formula & symmetry & case & method & remark & change in the fault energy per 1% of sites (estimated for a dilute random solution) [mJ/m²] \\
\hline
Cu (copper) & Fm$\bar{3}$m & Ca_Cu at the (111) CTB & DFT-r2SCAN & this method missed its lab check & -1.1 \\